Calculated properties

SnGe₃Si₂N₈ [R3̄m], substitutional boron on the silicon site, 1 in 4 by DFT (PBEsol) (remark: doubtful: the moment doesn't fit the electron count, so bands are partly filled on this k-mesh) => total magnetic moment per cell 0.703 Bohr magnetons, largest single-site spin moment (m_max) 0.117 Bohr magnetons
Li₄OsH₆ [R3̄c], neutral osmium-site vacancy, 44-atom cell by MGGAC => total magnetic moment per cell 2 Bohr magnetons, largest single-site spin moment (m_max) 0.728 Bohr magnetons
SnSi₆ [Cm], neutral tin-site vacancy (site 1 of 2), 42-atom cell by DFT (PBEsol) (remark: doubtful) => total magnetic moment per cell 0.191 Bohr magnetons, largest single-site spin moment (m_max) 0.012 Bohr magnetons
Cs₂AgNbSe₄ [Fddd], substitutional titanium on the niobium site, 1 in 4 by revM06 (remark: doubtful) => total magnetic moment per cell 1 Bohr magnetons
BiSbSeTe2, Ge substituting for Sb in a sheet, 1 in 7 by DFT (PBEsol) (remark: doubtful) => total magnetic moment per cell 0.462 Bohr magnetons, largest single-site spin moment (m_max) 0.046 Bohr magnetons
KPO₂F₂ (potassium difluorophosphate) [Pnma], substitutional germanium on the phosphorus site, 1 in 4 by PBEsol+D3(BJ) => total magnetic moment per cell 1 Bohr magnetons, largest single-site spin moment (m_max) 0.514 Bohr magnetons
CsCuS [Cmcm], substitutional chlorine on the sulfur site, 1 in 12 by DFT-LDA => total magnetic moment per cell 0.996 Bohr magnetons, largest single-site spin moment (m_max) 0.305 Bohr magnetons
Cs₂Na₃LiAs₂ [Pm], neutral cesium-site vacancy (site 2 of 2), 32-atom cell by DFT-LDA (remark: doubtful) => total magnetic moment per cell 0.237 Bohr magnetons, largest single-site spin moment (m_max) 0.044 Bohr magnetons
Na₅MoNO₄ [Cmcm], substitutional sulfur on the nitrogen site, 1 in 4 by mBEEF => total magnetic moment per cell 1.001 Bohr magnetons
CaIn₂TiO₆ [R3], neutral titanium-on-indium antisite (site 1 of 2), 40-atom cell by DFT (PBEsol) (remark: doubtful: the moment doesn't fit the electron count, so bands are partly filled on this k-mesh) => total magnetic moment per cell 0.512 Bohr magnetons, largest single-site spin moment (m_max) 0.065 Bohr magnetons
Mg₅VO₆ [C2/m], substitutional nitrogen on the oxygen site (site 2 of 2), 1 in 18 by DFT (PBEsol) => total magnetic moment per cell 8 Bohr magnetons, largest single-site spin moment (m_max) 2.187 Bohr magnetons
Al2SiO5 [Pnnm], In substituting for Si, 1 in 4 by DFT (PBEsol) => total magnetic moment per cell 1 Bohr magnetons, largest single-site spin moment (m_max) 0.232 Bohr magnetons
Cs₂Au₂SnS₄ [C2/c], substitutional gallium on the tin site, 1 in 4 by r2SCAN+rVV10 => total magnetic moment per cell 1 Bohr magnetons, largest single-site spin moment (m_max) 0.294 Bohr magnetons
spinel nickel germanate, substitutional arsenic on the germanium site, 1 in 4 by PBEsol+U (remark: doubtful: the moment doesn't fit the electron count, so bands are partly filled on this k-mesh) => total magnetic moment per cell 15.17 Bohr magnetons, largest single-site spin moment (m_max) 1.778 Bohr magnetons
hexagonal gadolinia [P3̄m1], substitutional fluorine on the oxygen site (6-fold site), 1 in 18 by r2SCAN meta-GGA (remark: doubtful) => total magnetic moment per cell 83.62 Bohr magnetons, largest single-site spin moment (m_max) 6.891 Bohr magnetons
SrPuO4 [R-3m], Ta substituting for Pu, 1 in 4 by DFT (PBEsol) => total magnetic moment per cell 5 Bohr magnetons, largest single-site spin moment (m_max) 2.255 Bohr magnetons
layered lithium niobite, substitutional manganese on the niobium site, 1 in 8 by DFT (PBEsol) => total magnetic moment per cell 2 Bohr magnetons, largest single-site spin moment (m_max) 2.905 Bohr magnetons
Mn2Cl2BrI [Cm], neutral Cl vacancy (site 2 of 2), 24-atom cell by HSE06 hybrid DFT => total magnetic moment per cell 1 Bohr magnetons, largest single-site spin moment (m_max) 4.628 Bohr magnetons
Cu₂ZnSnSe₄ (CZTSe) [I4̄2m], substitutional hafnium on the copper site, 1 in 8 by r2SCAN meta-GGA (remark: doubtful) => total magnetic moment per cell 1.033 Bohr magnetons
Ag₃PO₄ (silver orthophosphate) [P1̄], substitutional cobalt on the silver site (4-fold site), 1 in 12 by r2SCAN meta-GGA (remark: doubtful: the moment doesn't fit the electron count, so bands are partly filled on this k-mesh) => total magnetic moment per cell 2.582 Bohr magnetons, largest single-site spin moment (m_max) 2.384 Bohr magnetons
CaMg₈Y₃ [P3m1], substitutional titanium on the yttrium site (next to 3 Ca, 12 Mg and 1 Y), 1 in 9 by TASK (remark: doubtful) => total magnetic moment per cell 3.304 Bohr magnetons
Rb2OsF2Br4 [C2/m], V substituting for Os, 1 in 4 by LDA+U => total magnetic moment per cell 7 Bohr magnetons, largest single-site spin moment (m_max) 1.405 Bohr magnetons
Y₂O₂BrI [P4mm], substitutional tellurium on the bromine site, 1 in 4 by r2SCAN+rVV10 => total magnetic moment per cell 1 Bohr magnetons
FeAlO4 [I41md], neutral Al vacancy, 36-atom cell by WC (remark: not the ground state; doubtful: the moment doesn't fit the electron count, so bands are partly filled on this k-mesh) => total magnetic moment per cell 16.75 Bohr magnetons, largest single-site spin moment (m_max) 2.118 Bohr magnetons